At the LAK on r2SCAN geometries level, an O atom (bonded to 1 In and 2 Ga at 1.85 to 2.15 Å) in amorphous In-Ga-O with In:Ga = 2:1 (defect-free, quenched sample 3) (remark: such values missed their lab check; a learned potential made the glass) shows a C_Q(¹⁷O) of 2.83 MHz.